Calculated properties

ordered AlSb0.2As0.8 (No. 82)
functional: r2SCAN+rVV10
bulk modulus: 73 GPa

K5SbH3I (No. 99)
functional: r2SCAN+rVV10
density: 2.51 g/cm³
cohesive energy: 2.21 eV/atom

ThAgAsO (No. 166)
functional: r²SCAN
formation energy: -1.93 eV/atom

RuPdAs6 (No. 201), H at an interstitial site
functional: r2SCAN+rVV10
binding energy of one added H atom: -0.68 eV
volume that one added H atom takes up: 4.8 Å³
change of the cell's net moment with one H atom added: 0.00 μB

NaNdS2 (No. 166), P atom occupying a S lattice site
functional: the study of a defect (r2SCAN+rVV10, against HSE06's band edges, with one trapped carrier's self-interaction removed)
defect's formation energy in mid-gap, under the growth that favours it: 1.35 eV

BeGeN2 (No. 33), (100) face
functional: r²SCAN
surface energy: 2.19 J/m2

Ni3Ir3B5 (Cmcm)
functional: r²SCAN
density: 12.72 g/cm³
energy above competing phases: 113 meV/atom
cohesive energy: 6.18 eV/atom
states at Fermi level: 0.36 per eV per atom

Ba3Ta3O10 (C2/m), no spin
functional: r²SCAN
formation energy: -3.22 eV/atom

Ni3IrS8 (No. 164)
functional: r²SCAN
density: 5.23 g/cm³
energy above competing phases: 108 meV/atom
cohesive energy: 4.07 eV/atom
states at Fermi level: 0.32 per eV per atom

Hf4Nb6CdSn4C8 (No. 10)
functional: r²SCAN
volume: 15.5 Å³/atom

SrAl12Sb6Se10 (I-43m), (110) surface
functional: r2SCAN+rVV10
remark: from the mean of two faces 0.5 eV apart
semilocal ionisation energy: 5.48 eV
semilocal electron affinity: 3.68 eV

CaZn4O5 (No. 36)
functional: HSE06
net magnetic moment: 0.00 μB/atom

Sc2CuAl (No. 225)
functional: r²SCAN
calculated band gap: 0.00 eV

TaCoGe (No. 216), H at an interstitial site
functional: r²SCAN
remark: in a cell of 12 atoms
volume that one added H atom takes up: 2.9 Å³

CoPt2 (No. 166)
functional: r²SCAN
net magnetic moment: 0.00 μB/atom

Li2Sr4(O2)5 (No. 14), (10-1) face
functional: r²SCAN
surface energy: 0.56 J/m2

RbHgI3 (No. 123)
functional: r2SCAN+rVV10
shear modulus: 10 GPa
Young's modulus: 25 GPa

1T-tantalum diselenide
functional: r2SCAN+rVV10
exfoliation energy: 23.9 meV/Å²
exfoliation energy without the dispersion term: 5.5 meV/Å²

K2Ba2MgHf2O5F6 (No. 129), (001) face, against: CdTe
functional: band alignment (HSE06, as a correction to r2SCAN+rVV10)
barrier for electrons from CdTe by HSE06 at the most stable face: 4.62 eV
barrier for holes from CdTe by HSE06 at the most stable face: -0.98 eV
limiting barrier from CdTe by HSE06: -0.98 eV

Th3As4 (No. 166)
functional: r2SCAN+rVV10
net magnetic moment: 0.00 μB/atom

BaPdAs (No. 198)
functional: r²SCAN
formation energy: -1.07 eV/atom

CsYCdSe3 (Cmcm)
functional: the Wannier-Mott model (on r2SCAN's masses and permittivity)
remark: by the Wannier-Mott model
calculated binding energy of the exciton that the optical gap counts: 0.11 eV

AgAu2Sc6Ga3O15 (No. 36)
functional: r²SCAN
calculated band gap: 2.38 eV

KBa7Sr7Cm(O2)16 (No. 1)
functional: r²SCAN
formation energy: -2.03 eV/atom

Ca3MgSnTe5 (No. 166)
functional: r2SCAN+rVV10
density: 4.87 g/cm³
energy above competing phases: 21 meV/atom
cohesive energy: 3.84 eV/atom

RbNbTeO6 (No. 74), (110) face
functional: r²SCAN
surface energy: 1.11 J/m2

BaCa2H6 (P-62m)
functional: HSE06
calculated band gap: 3.89 eV

rhombohedral LaAlO3 (R-3c), interstitial Li
functional: the study of a defect (r2SCAN, against HSE06's band edges, with one trapped carrier's self-interaction removed)
defect's formation energy in mid-gap, under the growth that favours it: 1.61 eV
mid-gap cost of interstitial Li from its element: 1.41 eV

brookite (titanium dioxide), (210) face, on: cation
functional: r²SCAN
adsorption energy of H2O on a metal or metalloid ion: -1.16 eV
adsorption energy of NH3 on a metal or metalloid ion: -1.25 eV
adsorption energy of H2O on a metal or metalloid ion less that of NH3: 0.09 eV

VSbO5 (No. 15)
functional: r2SCAN+U
volume: 14.4 Å³/atom

Pt3Sn5Ge (No. 119), (103) face
functional: r²SCAN
surface energy: 0.56 J/m2

KBaPdTaO6 (F-43m), (100) surface
functional: r2SCAN+rVV10
remark: may be polar
surface energy: 1.33 J/m2